crystal; space group; functional; intraband plasma frequency [eV]; Fermi-surface rms average of vF [×10⁵ m/s]; interconnect figure of merit ρλ [×10⁻¹⁶ Ω m²]; lowest Drude plasma frequency [eV]; largest principal value of ωp [eV]; product of resistivity and electron mean free path along the most favourable axis [×10⁻¹⁶ Ω m²]
Ti5B2Te; I4/mcm; r2SCAN; 2.42; 1.88; 17.5; 2.37; 2.45; 17.1